First-principles data

Ru2CoAg intermetallic (P3m1), (11-20)-oriented surface, 5.4-Å-thick slab by PBEsol (remark: doubtful) -> work function Φ 4.43 eV
HfS2Se2Ta, atomically thin sheet by HISS (remark: doubtful) -> work function Φ 4.95 eV
TaNb2Mo3 intermetallic (Cmm2), (010)-oriented surface, 11.4-Å-thick slab by HSE06 -> work function Φ 4.64 eV
Sc5HfN6 (C2/m), (010) surface, 14.2 Å film by r2SCAN -> work function Φ 2.10 eV
Ti2TaRh3 (P4/mmm), (110) surface, 4.1 Å film by PBEsol -> work function Φ 4.30 eV
YZnGa3 intermetallic, (100)-oriented slab, ~8 Å thick, outermost Ga replaced by Sn by PBEsol -> work function Φ 3.90 eV
Y3Zn2Al3 intermetallic (Cmcm), (110)-oriented surface, 8.1-Å-thick slab by HSE06 -> work function Φ 3.23 eV
GeNiRu2Si2 (P4/mmm), (110)-oriented surface, 8.4-Å-thick slab by r2SCAN -> work function Φ 4.83 eV
rutile tungsten dioxide (P42/mnm), (101)-oriented surface, 9.4-Å-thick slab by PBEsol -> work function Φ 3.87 eV [measured: WO2 (P21/c): work function = 4.95 eV]
Cu5Zn2Al, (100) film, about 7 Å thick ({110} on the underlying tetragonal axes) by r2SCAN -> work function Φ 4.43 eV
Ni2AuCu8 intermetallic (C2/m), (001)-oriented surface, 16.5-Å-thick slab by r2SCAN -> work function Φ 4.41 eV
As3B5PSb (R3m), (11-20)-oriented surface, 5.1-Å-thick slab by MS-PBEl -> work function Φ 5.36 eV
Y2AgSe (Cmcm), (001) surface, 4.1 Å film by BLYP -> work function Φ 3.00 eV
Y3Pd (Pnma), (100) surface, 3.5 Å film by r2SCAN -> work function Φ 2.64 eV
CrRuIrGa intermetallic, (110)-oriented slab, approximately 10 Å thick by optB88-vdW (remark: not the ground state) -> work function Φ 4.78 eV
Ni2CuSn4 (R-3m), (10-11) surface, 10.7 Å film by PBEsol -> work function Φ 4.39 eV
cobalt nickel germanide CoNiGe, (10-10)-oriented slab, ~11 Å thick, indexed on the ordered crystal's axes, outermost Co replaced by Ir by BEEF-vdW (remark: doubtful) -> work function Φ 5.26 eV
Sr2PdGa10 (I4/mmm), (101) surface, 4.3 Å film by r2SCAN -> work function Φ 3.88 eV
palladium indium antimonide Pd3In2Sb, (110)-oriented slab, ~12 Å thick, indexed on the ordered crystal's axes, outermost In replaced by Ga by PBEsol -> work function Φ 4.53 eV
Hf2GaC (R-3m), (11-20) surface, 4.9 Å film by HSE06 -> work function Φ 3.49 eV
SrZrPI (R3m), (11-20) surface, 6.1 Å film by v2-sregTM -> work function Φ 2.54 eV
WPt2, (010) film, about 8 Å thick by PBEsol -> work function Φ 5.27 eV
TiV2Ir intermetallic (F-43m), (110)-oriented surface, 8.5-Å-thick slab by r2SCAN+D3(BJ)-ATM+SOC -> work function Φ 4.60 eV
Ca2YZn3 intermetallic, (110)-oriented slab, ~8 Å thick, outermost Ca replaced by Sr by r2SCAN -> work function Φ 3.10 eV
Ag2CuAl intermetallic (P4mm), (110)-oriented surface, 4.3-Å-thick slab by HSE06 -> work function Φ 4.40 eV
lanthanum aluminum silicide La2AlSi (Pmc21), (010)-oriented surface, 18.2-Å-thick slab by HISS+SOC -> work function Φ 3.43 eV
TaRh2Zn intermetallic (I4/mmm), (100)-oriented surface, 8.1-Å-thick slab by BLYP -> work function Φ 4.30 eV
copper niobium selenide CuNb2Se6, sulfur substituting for selenium (site 2 of 3) in a sheet, substituted fraction x = 1/18 by r2SCAN+rVV10 (remark: doubtful) -> work function Φ 5.26 eV
MnIr2Ni6 (P-1), (001) surface, 10.8 Å film by r2SCAN+rVV10 (remark: not the ground state) -> work function Φ 4.48 eV
tantalum molybdenum nitride TaMoN2 (P-6m2), (11-20)-oriented surface, 5.7-Å-thick slab by r2SCAN+SOC -> work function Φ 3.74 eV
Ti3FeIr2 intermetallic (P4/mmm), (101)-oriented surface, 8.4-Å-thick slab by PBEsol -> work function Φ 3.89 eV
Ti4Al5 intermetallic (I4/mmm), (110)-oriented surface, 6.1-Å-thick slab by HSE06 -> work function Φ 4.50 eV